wurtzite-type ZnO with magnesium substituted on 16.7% of the cation sites (zero pressure, one Zn40Mg8O48 SQS) was studied in DFT-PBEsol (remark: not checked against measurements), where its thickness-mode electromechanical coupling coefficient kt² equals 8.7 %.
wurtzite-type GaN with scandium substituted on 29.2% of the cation sites (zero pressure, one Ga34Sc14N48 SQS) was studied in DFT-HSE06 (remark: not checked against measurements), where its thickness-mode electromechanical coupling coefficient kt² equals 7.4 %.